Calculated properties

3C-SiC in F-43m, Al on Si's site next to Al on Si's site, 3C polytype, charge -1, spin 1/2, about C2v symmetry, nucleus: Si with 4 C at 1.87 to 1.90 Å, 4.78 Å from the atom with the most spin, mean of 2 alike
functional: DD-PBE0 on HSE06 geometries
remark: the isotropic part lacks core polarization
isotropic ²⁹Si hyperfine coupling a: 3.31 MHz
axial ²⁹Si hyperfine coupling b (A∥ = a + 2b): -1.93 MHz